Computed values

We ran PBE on LaAsP2 in C2/m and found that its mean density of states in a window of roughly ±0.2 eV centred on EF is 0.413 states/eV per atom.
We ran PBEsol on KPb2 in Fd-3m (remark: doubtful) and found that its mean density of states in a window of roughly ±0.2 eV centred on EF is 0.825 states/eV per atom.
When vanadium tungsten nitride (VW2N3) in Amm2, No. 38 is calculated with r²SCAN, the mean density of states in a window of roughly ±0.2 eV centred on EF is 0.495 states/eV per atom.
We ran r²SCAN on niobium molybdenum arsenide (NbMoAs4) in Cm, No. 8 (+1.2% axial strain in the [010] direction) and found that its mean density of states in a window of roughly ±0.2 eV centred on EF is 0.463 states/eV per atom, its E_strain is 1.145 meV/atom and its uniaxial stress (tension positive) is 1.666 GPa.
When B4N3Sb in Pmm2, No. 25 is calculated with PBE+D3(BJ), the mean density of states in a window of roughly ±0.2 eV centred on EF is 0.315 states/eV per atom.
We ran PW91 on ruthenium cobalt nickel silicide (RuCoNiSi6) in P3m1, No. 156 and found that its mean density of states in a window of roughly ±0.2 eV centred on EF is 0.381 states/eV per atom.
When zinc nickel antimonide (ZnNiSb2) in P-3m1, No. 164 is calculated with PBE, the mean density of states in a window of roughly ±0.2 eV centred on EF is 0.412 states/eV per atom and the mean carrier speed at the Fermi energy is 5.858 10⁵ m/s.
We ran PBE+D3(BJ) on TaPtAs2Br2 in Pm, No. 6 (+0.5% axial strain in the [010] direction) and found that its mean density of states in a window of roughly ±0.2 eV centred on EF is 0.372 states/eV per atom.
We ran PBEsol on B2 NiMn in Pm-3m, No. 221 and found that its mean density of states in a window of roughly ±0.2 eV centred on EF is 0.777 states/eV per atom, its near-EF spin polarization is -64.32 %, its VRH shear modulus G is 44.70 GPa, its Hill-averaged Young's modulus is 123.7 GPa, its largest local spin magnetic moment μ_spin is 3.338 μB and its polycrystalline Poisson's ratio ν (Hill average) is 0.383.
We ran PBEsol on cubic Laves phase ScCo2 and found that its mean density of states in a window of roughly ±0.2 eV centred on EF is 1.280 states/eV per atom, its near-EF spin polarization is -27.05 % and its largest local spin magnetic moment μ_spin is 0.843 μB.
We ran LDA on lanthanum zinc tin carbide (La6ZnSnC2) in P4/mmm, No. 123 and found that its mean density of states in a window of roughly ±0.2 eV centred on EF is 0.969 states/eV per atom.
When C16 Zr2Ni in I4/mcm (+1.6% biaxial strain in the (001) plane) is calculated with WC, the mean density of states in a window of roughly ±0.2 eV centred on EF is 1.161 states/eV per atom.
We ran RPBE on chromium platinum sulfide (CrPtS4) in P2/m, No. 10 and found that its mean density of states in a window of roughly ±0.2 eV centred on EF is 0.428 states/eV per atom, its near-EF spin polarization is 39.22 % and its largest local spin magnetic moment μ_spin is 2.421 μB.
When full-Heusler MnRu2Si (+3% isotropic strain within the (001) plane) is calculated with RPBE, the mean density of states in a window of roughly ±0.2 eV centred on EF is 0.580 states/eV per atom, the mean carrier speed at the Fermi energy is 2.933 10⁵ m/s, the near-EF spin polarization is 94.58 % and the largest local spin magnetic moment μ_spin is 2.857 μB.
When WC-type vanadium mononitride (+1% axial strain in the [1-100] direction) is calculated with WC (remark: doubtful), the mean density of states in a window of roughly ±0.2 eV centred on EF is 0.149 states/eV per atom.
We ran vdW-DF on the Ni-Cu-Sn compound Ni3Cu3Sn2 in Pmm2, No. 25 (under biaxial strain of +3% in the (100) plane, other dimensions fixed) and found that its mean density of states in a window of roughly ±0.2 eV centred on EF is 0.571 states/eV per atom.
When face-centered cubic gold is calculated with PBE, the mean density of states in a window of roughly ±0.2 eV centred on EF is 0.292 states/eV per atom, the mean carrier speed at the Fermi energy is 13.28 10⁵ m/s, the VRH shear modulus G is 18.31 GPa, the Hill-averaged Young's modulus is 52.64 GPa, the elastic constant C11 is 154.5 GPa and the elastic constant C12 is 133.0 GPa. As measured, Au (Fm-3m) has a shear modulus of 28 GPa (hard), a Young's modulus of 79 GPa (annealed), a C11 of 192.44 GPa (single crystal, 296.5 K) and a C12 of 162.98 GPa (single crystal, 296.5 K).
We ran PBEsol on the Mo-Pt-Pd compound Mo2Pt3Pd in Pmm2, No. 25 (+1% isotropic strain within the (001) plane) and found that its mean density of states in a window of roughly ±0.2 eV centred on EF is 0.624 states/eV per atom, its E_strain is 5.068 meV/atom and its mean in-plane stress σ∥ (positive = tensile) is 5.657 GPa.
When potassium strontium iron arsenide (KSrFe4As4) in C2/m, No. 12 (+1% axial strain in the [001] direction) is calculated with PBEsol, the mean density of states in a window of roughly ±0.2 eV centred on EF is 0.797 states/eV per atom.
We ran PBEsol on tantalum vanadium carbide (Ta3VC4) in C2/m, No. 12 (in the unit cell of Ta3NbC4) and found that its mean density of states in a window of roughly ±0.2 eV centred on EF is 0.455 states/eV per atom and its largest local spin magnetic moment μ_spin is 0.000 μB.
When the Fe-Ni compound Fe5Ni2 in C2/m, No. 12 (under biaxial strain of +2.4% in the (001) plane, other dimensions fixed) is calculated with PBE, the mean density of states in a window of roughly ±0.2 eV centred on EF is 0.980 states/eV per atom, the near-EF spin polarization is -61.31 %, the largest local spin magnetic moment μ_spin is 2.721 μB and the mean in-plane stress σ∥ (positive = tensile) is 9.314 GPa.
When rhodium aluminide in R-3m, No. 166 is calculated with r²SCAN, the mean density of states in a window of roughly ±0.2 eV centred on EF is 0.651 states/eV per atom and the mean carrier speed at the Fermi energy is 5.665 10⁵ m/s.
We ran PBE+SOC on strontium palladium zinc germanide (SrPdZnGe2) in I-4m2, No. 119 (+3% axial strain in the [100] direction) and found that its mean density of states in a window of roughly ±0.2 eV centred on EF is 0.349 states/eV per atom.
We ran optB88-vdW on hafnium titanium selenide (HfTiSe4) in P-3m1, No. 164 (in the unit cell of HfTiS4) and found that its mean density of states in a window of roughly ±0.2 eV centred on EF is 0.239 states/eV per atom.
When cobalt platinum nickel silicide (CoPt2NiSi4) in Pm, No. 6 is calculated with revTPSS, the mean density of states in a window of roughly ±0.2 eV centred on EF is 0.295 states/eV per atom.
We ran PBE+D2 on NiS in Fm-3m and found that its mean density of states in a window of roughly ±0.2 eV centred on EF is 0.676 states/eV per atom and its mean carrier speed at the Fermi energy is 6.880 10⁵ m/s.
We ran PBEsol on CsCl-type MgRh in Pm-3m (remark: doubtful) and found that its mean density of states in a window of roughly ±0.2 eV centred on EF is 0.620 states/eV per atom.
We ran PBEsol on tungsten molybdenum chromium nitride (W2MoCrN4) in Cm, No. 8 (-1.5% isotropic strain within the (100) plane) (remark: doubtful) and found that its mean density of states in a window of roughly ±0.2 eV centred on EF is 0.561 states/eV per atom.
When AuFeOS in R3m, No. 160 (under biaxial strain of +2.4% in the (0001) plane, other dimensions fixed) is calculated with rev-vdW-DF2 (remark: doubtful: the average over energy may be far from the value at the Fermi level itself, and can even change the other way), the mean density of states in a window of roughly ±0.2 eV centred on EF is 0.441 states/eV per atom, the mean carrier speed at the Fermi energy is 2.765 10⁵ m/s and the near-EF spin polarization is -37.50 %.
We ran vdW-DF-cx on the Cu-Pt-Ni-Al compound Cu4PtNi2Al in R-3m, No. 166 (at p = 3 GPa) and found that its mean density of states in a window of roughly ±0.2 eV centred on EF is 0.500 states/eV per atom.
We ran PBEsol on Ga2NP in P3m1 (-1.2% uniaxial strain along [0001]) and found that its mean density of states in a window of roughly ±0.2 eV centred on EF is 0.081 states/eV per atom, its E_strain is 1.558 meV/atom and its uniaxial stress (tension positive) is -2.705 GPa.
We ran LDA on ZrMoTe4 in P-6m2 (+3% biaxial strain in the (0001) plane) (remark: doubtful) and found that its mean density of states in a window of roughly ±0.2 eV centred on EF is 0.303 states/eV per atom.